ReAlGe (Cmcm)
functional: r2SCAN
magnetization M: 0.00 μB/atom

GeOSr₃ (No. 194)
functional: HSE06
calculated VBM–CBM gap: 1.36 eV

CsMg₄SbTe₃ (No. 164)
functional: optB86b-vdW
magnetization M: 0.00 μB/atom

Al₃CuO₆ (No. 8)
functional: r2SCAN+U
magnetization M: 0.00 μB/atom

NiO₃Pt(011̄2) slab (No. 148), on: cation, u: Ni 6
functional: r2SCAN+U with 6 eV on Ni
adsorption energy for NH₃ bound to a cationic metal or metalloid centre: -2.46 eV

Rb3Zr2I7 (P-1)
functional: r2SCAN+rVV10
density: 4.62 g/cm³
decomposition energy (negative if stable): 27 meV/atom
cohesive energy (E_coh): 3.40 eV atom⁻¹

B-O₅Ta₂ (No. 15)
functional: HSE06
calculated VBM–CBM gap: 4.78 eV
observed: O5Ta2 (phase not stated): band gap = 3.9 eV

Sc₂Te₃ (No. 167)
functional: r2SCAN+rVV10
magnetization M: 0.00 μB/atom